First-principles data

formula & symmetry & functional & remark & formation energy referenced to the P63/m phases of Sn$_3$N$_4$ and Ge$_3$N$_4$ [meV atom⁻¹] \\
\hline
Sn2GeN4 & P21/m & RPBE & doubtful: it includes the strain energy of another functional's geometry & 31.62 \\